Simulation summary

Sr4BaZn intermetallic in #123; r2SCAN+SOC; density of states within about 0.4 eV of the Fermi level 1.176 states/eV per atom